[optB86b-vdW] Sn3AlAg12 (P4/mmm, #123) (remark: doubtful): near-Fermi-level density of states (DOS, window half-width ≈ 0.4 eV) = 0.282 states/eV per atom